Computed values

ordered ScAs₀.₅Sb₀.₅ [R3̄m], P2/m ordering, 50% unlike pairs by DFT-r2SCAN => volume 22.9 Å³ per atom